Calculations on the gas-phase addition reaction of MoOF4 with SiH2Cl2 giving Mo(SiH2ClO)ClF4 with ωB97X-D3(BJ) yield a net atomic charge of Mo in the product from Hirshfeld population analysis of 1.05 e and a net atomic charge of Si in the product from Hirshfeld population analysis of 0.43 e. Calculations on the gas-phase addition reaction of MoO2I2 with SiH4 giving MoO(SiH3)(OH)I2 with ωB97X-D3(BJ) yield a net atomic charge of Mo in the product from Hirshfeld population analysis of 0.65 e. With ωB97X-D3(BJ), we obtain for the gas-phase addition reaction of MoOF4 with HI giving Mo(OH)F4I a net atomic charge of Mo in the product from Hirshfeld population analysis of 1.00 e. With ωB97X-D3(BJ), we obtain for the gas-phase reaction Mo(cyclo[CH2CHCHCHCHCHCH])(CO)2 + Si(OH)2(OSiH3)2 → MoH(cyclo[CH2CHCHCHCHCHCH])(OSi(OH)(OSiH3)2)(CO)2 (second reactant: a molecular model of a geminal silanol; surface modeled: silica) a net atomic charge of Mo in the product from Hirshfeld population analysis of 0.42 e. With ωB97X-D3(BJ), we obtain for the gas-phase oxidative-addition pathway from Mo(CO)5 + CH3OH to MoH(CH3O)(CO)5 a net atomic charge of Mo in the product from Hirshfeld population analysis of 0.32 e. Calculations on the gas-phase reaction Mo(MeCp)(CO)(NO) + SiH3OH → MoH(OSiH3)(MeCp)(CO)(NO) (second reactant: a molecular model of a lone silanol, in its smallest model; surface modeled: silica) with ωB97X-D3(BJ) yield a net atomic charge of Mo in the product from Hirshfeld population analysis of 0.51 e. Calculations on the gas-phase addition reaction of MoOF4 with H2O giving Mo(OH)2F4 with ωB97X-D3(BJ) yield a net atomic charge of Mo in the product from Hirshfeld population analysis of 1.09 e. Calculations on the gas-phase addition reaction of MoOCl3 with NH3 giving Mo(NH2)(OH)Cl3 with ωB97X-D3(BJ) yield a net atomic charge of Mo in the product from Hirshfeld population analysis of 0.76 e. With ωB97X-D3(BJ), we obtain for the gas-phase reaction MoO2Br2 + SiH3NHSiH3 → MoO(N(SiH3)2)(OH)Br2 (second reactant: a molecular model of an imide bridge; surface modeled: silicon nitride) a net atomic charge of Mo in the product from Hirshfeld population analysis of 0.85 e. Calculations on the gas-phase addition reaction of MoO2Br2 with Si2H6 giving MoO(SiH3O)(SiH3)Br2 with ωB97X-D3(BJ) yield a net atomic charge of Mo in the product from Hirshfeld population analysis of 0.72 e and a Hirshfeld partial charge on Si at the reaction center of the product of 0.38 e. With ωB97X-D3(BJ), we obtain for the formation of MoO2(SiF2I)I from MoO2I2 and SiF2 via gas-phase insertion (remark: a species has a lower, rearranged form) a net atomic charge of Mo in the product from Hirshfeld population analysis of 0.71 e and a net atomic charge of Si in the product from Hirshfeld population analysis of 0.31 e. Calculations on the gas-phase oxidative addition Mo(CH2CHCH2)Cp(CO) + CH3OH → MoH(CH2CHCH2)(CH3O)Cp(CO) with ωB97X-D3(BJ) yield a net atomic charge of Mo in the product from Hirshfeld population analysis of 0.47 e. With ωB97X-D3(BJ), we obtain for the gas-phase oxidative-addition pathway from Mo(CO)5 + SiH4 to MoH(SiH3)(CO)5 (remark: a species has a lower, rearranged form) a net atomic charge of Mo in the product from Hirshfeld population analysis of 0.17 e. With ωB97X-D3(BJ), we obtain for the gas-phase oxidative addition MoBr4 + SiH4 → MoH(SiH3)Br4 (remark: a species has a lower, rearranged form) a net atomic charge of Mo in the product from Hirshfeld population analysis of 0.48 e. With ωB97X-D3(BJ), we obtain for the gas-phase reaction MoOF4 + B(OH)(OSiH3)2 → Mo(OB(OSiH3)2)(OH)F4 (second reactant: a molecular model of boron's hydroxyl; surface modeled: silica) a net atomic charge of Mo in the product from Hirshfeld population analysis of 1.11 e. Calculations on the gas-phase addition MoO2(acac)2 + SiH4 → MoH(O)(SiH3O)(acac)2 (acac: acetylacetonate) with ωB97X-D3(BJ) yield a net atomic charge of Mo in the product from Hirshfeld population analysis of 0.87 e and a net atomic charge of Si in the product from Hirshfeld population analysis of 0.34 e. Calculations on the gas-phase oxidative-addition pathway from Mo(C6H6)(CO)2 + SiH4 to MoH(C6H6)(SiH3)(CO)2 with ωB97X-D3(BJ) (remark: the bond is only partly broken in the product) yield a net atomic charge of Mo in the product from Hirshfeld population analysis of 0.21 e. Calculations on the gas-phase reaction MoOCl4 + Si(OOH)(OSiH3)3 → Mo(OOSi(OSiH3)3)(OH)Cl4 (second reactant: a molecular model of a hydroperoxide; surface modeled: silica) with ωB97X-D3(BJ) yield a net atomic charge of Mo in the product from Hirshfeld population analysis of 0.81 e. With ωB97X-D3(BJ), we obtain for the gas-phase reaction MoCl5 + cyclo[OSiH2OSiH2OSiH2OSiH2] → Mo(OSiH2OSiH2OSiH2OSiH2Cl)Cl4 (second reactant: a molecular model of a siloxane ring of four Si; surface modeled: silica) a net atomic charge of Mo in the product from Hirshfeld population analysis of 0.75 e and a Hirshfeld partial charge on Si at the reaction center of the product of 0.39 e. With ωB97X-D3(BJ), we obtain for the gas-phase addition reaction of MoOCl3 with HCl giving Mo(OH)Cl4 a net atomic charge of Mo in the product from Hirshfeld population analysis of 0.74 e. With ωB97X-D3(BJ), we obtain for the gas-phase addition reaction of MoO2I2 with BH3 giving MoH(O)(BH2O)I2 a net atomic charge of Mo in the product from Hirshfeld population analysis of 0.72 e and a net atomic charge of B in the product from Hirshfeld population analysis of 0.23 e. Calculations on the formation of MoO(SiCl3)Cl3 from MoOCl4 and SiCl2 via gas-phase insertion with ωB97X-D3(BJ) yield a net atomic charge of Mo in the product from Hirshfeld population analysis of 0.70 e and a net atomic charge of Si in the product from Hirshfeld population analysis of 0.20 e. Calculations on the gas-phase reaction MoOF4 + cyclo[CH2SiH2CH2SiH2] → MoO(CH2SiH2CH2SiH2F)F3 (second reactant: a molecular model of a carbosilane ring of two Si; surface modeled: a low-k organosilicate) with ωB97X-D3(BJ) yield a net atomic charge of Mo in the product from Hirshfeld population analysis of 1.03 e and a Hirshfeld partial charge on Si at the reaction center of the product of 0.41 e. Calculations on the gas-phase reaction Mo(CO)5 + Si(OH)2(OSiH3)2 → MoH(OSi(OH)(OSiH3)2)(CO)5 (second reactant: a molecular model of a geminal silanol; surface modeled: silica) with ωB97X-D3(BJ) yield a net atomic charge of Mo in the product from Hirshfeld population analysis of 0.33 e.